With TASK on r²SCAN geometries, we obtain for InN:Te (P6_3mc, N_Te = 8.9×10²⁰ cm⁻³, substitutional on 2.78% of the N sublattice) (periodic neutral impurities, r2SCAN lattice of the undoped host, spin-orbit coupling neglected) (remark: not checked against measurements) a dopant scattering potential for electrons (rms matrix element times cell volume, between states 0.55 Å⁻¹ apart and 1.44 eV from the band edge) of 63 eV Å³. With r²SCAN+rVV10, we obtain for a surface Si atom (bonded to 2 Ge and Si, and to Mo of the adsorbate; 0.5 Å below the adsorbate-free surface's top heavy atom) beside reacted Mo(CO)6 (split into C5MoO5 (on Ge and Si) and CO (on Si)) on clean p(2×2)-reconstructed Si₀.₅Ge₀.₅(100) surface with asymmetric dimers (adsorption density 0.82 nm⁻²) (remark: one random arrangement of the alloy; other products may be lower) a shortest bond length Si-Ge of 2.34 Å, a longest bond length Si-Ge of 2.42 Å, a bond length Si-Si of 2.37 Å and a bond length Si-Mo (to the adsorbate) of 2.75 Å.